Calculations on an O atom (bonded to 4 In; 3.34 Å from the defect) at interstitial H (charge -1; as H on metal; nearest metals In at 1.8 Å, In at 2.2 Å, In at 2.8 Å, In at 3.0 Å and In at 3.3 Å) in amorphous In-Zn-O with In:Zn = 5:1 with HSE06 on r²SCAN geometries (remark: such values missed their lab check; a learned potential made the glass; the structure isn't a minimum in HSE06; usually not the lowest form at this charge) yield a ¹⁷O quadrupolar coupling constant C_Q of 3.63 MHz. Calculations on an O atom (bonded to 1 Ga and 2 Zn; to 1 Ga and 3 Zn without the defect; 2.53 Å from the defect) at an O vacancy (charge +2; the missing O was bonded to 1 Ga and 2 Zn; nearest metals Zn at 2.2 Å, Ga at 2.7 Å, Zn at 2.8 Å, Zn at 3.0 Å and Ga at 3.5 Å) in a-InGaZnO4 model prepared by cooling at 3 K/ps with HSE06 on r²SCAN geometries (remark: such values missed their lab check; a learned potential made the glass; includes a lasting rearrangement of the glass) yield a ¹⁷O quadrupolar coupling constant C_Q of 5.62 MHz. With r²SCAN+rVV10, we obtain for the reaction AlCl3(g) → AlCl2* + Cl* (dissociative adsorption) at the two atoms of one dimer (bare Ge and bare Ge) on otherwise H-covered Ge(001)-2×1 (2.56 nm² cell) a zero-point energy correction to the adsorption energy before reaction of 0.03 eV and a difference in zero-point energy between the product and the separated reactants (product minus reactants) of 0.02 eV. With PBEsol on rescaled r²SCAN geometries, we obtain for cleavage along a (100) plane doped with Ir at Mo sites in Mo (Im-3m) (Ir areal density 2.52 nm⁻², i.e. 1 per 4 in-plane primitive cells, uncharged cell, interlayer spacing 1.58 Å at the cut) (remark: not checked against measurements; may be of another magnetic state) a relaxed cleavage energy (sum over both faces) of 6.45 J m⁻². With transition-state theory on PBEsol with r²SCAN+rVV10's prefactor, we obtain for a single Au adatom on bare monoclinic ZrO2(-111) (remark: the same calculation in r2SCAN+rVV10 missed its lab check on barriers) a single-path hopping rate in the most favourable direction at 25 °C of 5.7e+06 s⁻¹, a single-path hopping rate in the most favourable direction at 100 °C of 7.4e+07 s⁻¹, a single-path hopping rate in the most favourable direction at 250 °C of 1.4e+09 s⁻¹ and a single-path hopping rate in the most favourable direction at 400 °C of 6.8e+09 s⁻¹. Calculations on a sulfur–vacancy defect pair (SO–VO) in monoclinic HfO2 (3-fold Hf-coordinated O site (mean distance 2.08 Å) and 3-fold Hf-coordinated O site (mean distance 2.08 Å), total magnetic moment 1 μB for q = +1 and 0 μB for q = 0, metastable configuration for q = 0) with HISS (remark: such values missed their lab check) yield an E(q = +1, R_eq of q = 0) − E(q = +1, R_eq of q = +1) of 1.01 eV, a Huang–Rhys factor S for relaxation in charge state +1 from the geometry of charge state 0 of 35, an effective vibrational energy ħΩ of the charge +1 state along the +1/0 configuration coordinate of 23 meV, an E(q = 0, R_eq of q = +1) − E(q = 0, R_eq of q = 0) of 0.93 eV, a Huang–Rhys factor S for relaxation in charge state 0 from the geometry of charge state +1 of 33 and an effective vibrational energy ħΩ of the charge 0 state along the +1/0 configuration coordinate of 22 meV. With ωB97M-V/C-PCM//B3LYP-D4, we obtain for the aqueous cleavage of the In-O bond of In(OH)2(H2O)-OSn(OH)3 (a cluster model of an oxide of In, Ga, Zn or Sn, such as IGZO or ITO) by OH⁻ (3 extra explicit H2O, [etchant] = 1 M, hydrolysis pathway) (remark: this method missed its lab check; includes the metal's uptake of water; the metal may hold too few waters; forms with a further bridge, which can be much lower, were left out) a ΔG_TS (relative to separated reactants, In-O breaking, H transfer, T = 25 °C) of -116.1 kJ mol⁻¹. With r²SCAN+rVV10, we obtain for an O vacancy near the interface of amorphous SiO2 on monolayer MoS2 (4.5 Å into the amorphous SiO2 from interface 1, total charge 0, reaction: Si-Si + a free H atom → Si• + H-Si, or a bridge of H) (remark: one path at one site in one model; may include a change elsewhere in the stack; the start was held apart, and is no minimum; a doubtful saddle; no saddle lies above both ends; not checked against measurements) an E_a,fwd of 0.00 eV. With DFT-PBEsol, we obtain for the band of the O-C stretch of CH3 bonded to O (2 modes per cell) at the reacting site after the step O-H* + SiPh(OMe)3 → O-SiPh(OMe)2* + MeOH on α-cristobalite SiO2(101) surface with 4.9 single silanol groups per nm² (lateral cell size 1.6 nm²) (remark: not checked against measurements; another conformer than in r2SCAN+rVV10; the product may have lower forms) an infrared intensity per cell for polarization perpendicular to the surface of 140 km/mol. Calculations on a freestanding anatase (I41/amd) TiO2 (101) slab with 6 cation layers (p(2×1), clean surfaces, 2 substitutional N at O sites with 1 O vacancy per 39 Å² cell, dopants in the second cation layer from the surface) with PBEsol on r²SCAN+rVV10 geometries (remark: not checked against measurements) yield a solution energy with NH3 consumed and H2O released of 2.402 eV per N and a change in E_vac(dopant side) − E_vac(far side) due to doping of -0.07 eV. With DFT-r2SCAN, we obtain for V_As at an undissociated perfect screw dislocation in GaAs (F-43m) (Burgers vector 1/2⟨110⟩, line along ⟨110⟩, core structure: glide set, reconstructed with a double period, one defect per 16.0 Å of line) (remark: this method missed its lab check in Si) a defect–dislocation interaction energy, attraction counted as positive, Fermi energy 0.14 eV above the valence band edge of 1.72 eV and a defect–dislocation interaction energy, attraction counted as positive, Fermi energy 0.79 eV above the valence band edge of 2.30 eV. Calculations on an O atom (neighbours Ga at 1.86 Å (which has 4 O), Ga at 1.87 Å (3 O), In at 2.35 Å (5 O); 3.45 Å from the defect) at an O vacancy holding one H (charge 0; as H on metal; the missing O was bonded to 3 In; nearest metals In at 2.0 Å, In at 2.1 Å, Ga at 2.4 Å, In at 2.6 Å and Ga at 3.1 Å) in amorphous indium gallium zinc oxide with an atomic ratio of In:Ga:Zn = 2:3:1 with DFT-r2SCAN (remark: not checked against measurements; a learned potential made the glass; it may ionize in a larger cell; this form is never the stable one in HSE06) yield a ¹⁷O isotropic hyperfine coupling constant of -50.7 MHz, a ¹⁷O HFC tensor principal value of least magnitude of -32.3 MHz, a principal ¹⁷O HFCC (middle in magnitude) of -32.8 MHz and a largest-magnitude principal value of the ¹⁷O hyperfine tensor of -87.2 MHz. With r²SCAN on r²SCAN+rVV10 geometries, we obtain for an N atom (in a molecule with no bond to the surface; bonded to 2 C and Mo; one of 2 alike) of intact adsorbed Mo(NtBu)2(NMe2)2 on hydroxyl-covered (0001) face of alpha-Al2O3 bearing 15.3 bridged OH groups per square nanometre (adsorption density 0.73 nm⁻²) an initial-state Bader charge of N (no core hole) of -1.22 e, a Bader atomic charge q(N) in the core-hole final state, hole charge counted of -1.17 e, an adsorbate Bader electron gain in the core-hole state (overstates charge transfer) of 0.07 and a CLS_max − CLS_min for N 1s over like atoms (initial state) of 0.20 eV. With DFT-r2SCAN, we obtain for a manganese–sulfur defect pair (MnGa–SN) in hexagonal GaN (most favourable atomic arrangement for each defect charge) (remark: the pair may not be bound; not checked against measurements) a (+2/+1) double donor level above the valence band of 0.26 eV, a linear pressure coefficient of ε(+2/+1) − E_VBM of 7 meV/GPa and a d[E_C − ε(+2/+1)]/dP of 29 meV/GPa. With optB88-vdW//rev-vdW-DF2, we obtain for the SiHCl3* → SiCl3* + H* step on Si-terminated NiSi2(111) at a CH2CHCH2 precoverage of 5.2 nm⁻² (simulation cell of 1.15 nm² in the surface plane) (remark: the same calculation in rev-vdW-DF2 missed its lab check on clean surfaces' barriers; the layer has a lower arrangement that the search missed; the surface itself rearranges; the search may have missed a lower arrangement of the layer; no saddle was found on the path; it binds differently on the clean surface) a highest energy along the proposed pathway minus the clean-surface value, both relative to the gas phase of 0.34 eV. With r²SCAN ΔSCF on HSE06 geometries, we obtain for a Si atom (bonded to 1 F at 1.60 Å, 1 O at 1.62 Å, 1 Si at 2.32 Å and 1 Ge at 2.37 Å; bonded to the added F; 0.5 Å into the Si0.5Ge0.5 from the Si0.5Ge0.5/SiO2 interface at the channel's lower face) at a Si dangling bond (backed by one Ge, one O and one Si) with added F (charge 0; 0.2 Å into the amorphous SiO2 from the Si0.5Ge0.5/SiO2 interface at the channel's lower face) in a stack of HfO2/SiO2 on Si0.5Ge0.5(001) strained to Si (remark: atoms' shifts narrowly missed their lab check; one small model of the interface; the alloy is an ordered stand-in; the frozen core made Si's shifts 12% too large in test molecules) a defect-induced shift in the Si 2p binding energy of the same atom of 0.83 eV.